Simulation summary

Q: What does r2SCAN give for BiCa2K3O6 [C2/m, monoclinic]?
A: The electron density of states mass is 0.61 m_e, the effective density of conduction states at 300 K is 1.2e+19 per cm³, the distance to the next conduction band is 3.85 eV, the hole mass is 4.9 m_e, the hole density of states mass is 9.4 m_e and the effective density of valence states at 300 K is 7.2e+20 per cm³.